| formula | symmetry | system | theory | result |
|---|---|---|---|---|
| Cd₃SeTe₂ | P3m1 | at 3 GPa | PBE+D3 | mean atomic volume 31.1 Å³/atom |
| HfSiC₂ | P6₃mc | -1.5% uniaxial strain along [11-20] | DFT-PBEsol | unit cell dimension a 3.338 angstrom; c-axis lattice parameter 10.78 angstrom; mass per unit volume 7.429 g/cc; avg. NN distance r_NN 1.940 angstrom; minimum first-shell coordination distance d_min of Si 1.855 angstrom; distance from Si to its farthest first-shell neighbor 2.004 angstrom |
| Sr2HfSnO6 | C2/m | +2% biaxial strain in the (001) plane, other dimensions held | MACE-MPA-0 (machine-learned potential) | elastic strain energy 11.36 meV atom⁻¹; mean in-plane stress (negative in compression) 6.358 GPa |
| TaWCN | Pmm2 | +1.5% uniaxial strain along [001] | PET-OMat-S (machine-learned potential) | mean atomic volume 10.9 Å³/atom |